| Compound | Symmetry | Functional | E_f [eV per atom] |
|---|---|---|---|
| RuCu3Al6 | P3m1 | PBEsol | -0.33 |
| YBiC3N6 | Cm | vdW-DF-C09 | -0.48 |
| TaAgCu4 | F-43m | SevenNet-l3i5 (machine-learned potential) | 0.07 |
| Ba5Hf4O13 | I4/mmm | r2SCAN | -3.68 |